According to rVV10, Sc₂Ge₂Se₅ [P3̄m1, no. 164] has an elastic constant C44 of 15.01 GPa.